r²SCAN+U and HSE06 run on MgFeGeO₄ (Imma, #74) finished: static permittivity = 9.1
r²SCAN and r²SCAN+rVV10 run on CsSbS₂ (P2₁/c, #14) finished: static permittivity = 16.6